| Compound | Case | Theory | Remark | Spin-up specific resistance [fΩ m²] | Spin-down areal resistance [fΩ m²] |
|---|---|---|---|---|---|
| Ru solute at the fcc Cu Σ7 (321)[$\bar{1}$11] STGB | substitutional at Cu site, 4.18 solute atoms/nm² | PBEsol + Landauer transport | the same calculation in r2SCAN missed its lab check on pure metals' clean boundaries; what a magnetic solute adds depends strongly on the functional; the functionals differ on the solute's moment; may not be converged; its magnetic state is unsure | 1.50 | 1.50 |